Simulation summary

We ran PBEsol on chlorine dissolved at low concentration in GaNZr₂ (No. 194) and found that its ΔH_sol(Cl on N site) is 0.47 eV, its heat of solution of chlorine on the nitrogen sublattice at the solubility limit is 2.89 eV and its volume change per Cl atom substituting for N is 10.2 Å3.
When a dilute Cl solute in Nb3N (Pnma) is calculated with r2SCAN, the ΔH_sol(Cl on N site) is 1.15 eV, the heat of solution of chlorine on the nitrogen sublattice at the solubility limit is 3.36 eV and the volume change per Cl atom substituting for N is 10.2 Å3.